Computed values

single Zn atom adsorbed at an A-type, square-microfaceted step of Al(111) by transition-state theory on PBEsol with r²SCAN+rVV10's prefactor (remark: the same calculation in r2SCAN+rVV10 missed its lab check on barriers) -> single-path hop rate of a step-attached adatom along the step foot at 25 °C 8.4e+06 s⁻¹, single-path hop rate of a step-attached adatom along the step foot at 100 °C 1.2e+08 s⁻¹, single-path hop rate of a step-attached adatom along the step foot at 250 °C 2.3e+09 s⁻¹, single-path hop rate of a step-attached adatom along the step foot at 400 °C 1.2e+10 s⁻¹
single Ta adatom at a close-packed step of fcc Co(100) by transition-state theory on RPBE (remark: the same calculation in r2SCAN+rVV10 missed its lab check on barriers; the adatom is metastable, as it's lower once it enters or rearranges the surface) -> single-path hop rate of a step-attached adatom along the step foot at 25 °C 1.9e+07 s⁻¹, single-path hop rate of a step-attached adatom along the step foot at 100 °C 1.9e+08 s⁻¹, single-path hop rate of a step-attached adatom along the step foot at 250 °C 2.5e+09 s⁻¹, single-path hop rate of a step-attached adatom along the step foot at 400 °C 1.1e+10 s⁻¹
single Ag atom adsorbed at an A-type, square-microfaceted step of Pt(111) by transition-state theory on r²SCAN+rVV10 with PBEsol's prefactor (remark: this method missed its lab check on barriers; the slab's magnetism may be an artefact) -> single-path hop rate of a step-attached adatom along the step foot at 25 °C 2.5e+06 s⁻¹, single-path hop rate of a step-attached adatom along the step foot at 100 °C 4.3e+07 s⁻¹, single-path hop rate of a step-attached adatom along the step foot at 250 °C 1.1e+09 s⁻¹, single-path hop rate of a step-attached adatom along the step foot at 400 °C 6.5e+09 s⁻¹
single tantalum adatom at the B-type step edge, with its triangular microfacet, on osmium (0001) by transition-state theory on RPBE with r²SCAN+rVV10's prefactor (remark: the same calculation in r2SCAN+rVV10 missed its lab check on barriers) -> single-path hop rate of a step-attached adatom along the step foot at 25 °C 0.0064 s⁻¹, single-path hop rate of a step-attached adatom along the step foot at 100 °C 5.2 s⁻¹, single-path hop rate of a step-attached adatom along the step foot at 250 °C 11000 s⁻¹, single-path hop rate of a step-attached adatom along the step foot at 400 °C 740000 s⁻¹
lone Mg adatom at a step of Ir(100) whose edge runs along a close-packed row by transition-state theory on RPBE with r²SCAN+rVV10's prefactor (remark: the same calculation in r2SCAN+rVV10 missed its lab check on barriers) -> single-path hop rate of a step-attached adatom along the step foot at 25 °C 990000 s⁻¹, single-path hop rate of a step-attached adatom along the step foot at 100 °C 2.2e+07 s⁻¹, single-path hop rate of a step-attached adatom along the step foot at 250 °C 7.7e+08 s⁻¹, single-path hop rate of a step-attached adatom along the step foot at 400 °C 5.5e+09 s⁻¹